DFT results

DFT-r2SCAN gives warwickite MgGaO(BO₃) a highest polar longitudinal frequency of 1499 cm-1. DFT-r2SCAN predicts that AlSiP (P3m1) has an electron Frohlich coupling of 0.154, an electron polaron binding of 9.0 meV, an electron polaron mass of 0.36 m_e, a hole Frohlich coupling of 0.177, a hole polaron binding of 10 meV and a hole polaron mass of 0.52 m_e. r²SCAN+rVV10 gives Ga₂Te₅ (C2/m) (at 300 K) a lattice thermal conductivity (a) of 0.80 W/(m K), a lattice thermal conductivity (b) of 5.8 W/(m K) and a lattice thermal conductivity (c) of 1.1 W/(m K). DFT-r2SCAN gives tetragonal Ru₂Si₃ a static dielectric constant of 102.0.